Calculated properties

According to one-shot HSE06 on r2SCAN+rVV10 orbitals and geometries, a free-standing (001) film of 6 cation layers cut from monoclinic (P21/c) ZrO2 (2×1 cell, bare, doped with 1 Mg for Zr and 1 O vacancy per 54 Å² cell, dopants in the second cation layer) (remark: not checked against measurements) has an E_sol, Mg from rock-salt MgO, monoclinic ZrO2 given off of 0.832 eV per Mg.
At the LDA on r2SCAN+rVV10 geometries level, an isolated TiO2(101) slab of 6 cation layers cleaved from bulk anatase (I41/amd) (2×1 cell, bare, doped with 1 Mg for Ti and 1 O vacancy per 39 Å² cell, dopants in the middle layers) (remark: not checked against measurements) shows a solution energy (taking up rock-salt MgO and giving off rutile TiO2) of 1.626 eV per Mg and a doping-induced change in vacuum-level offset (absolute value) of 0.03 eV.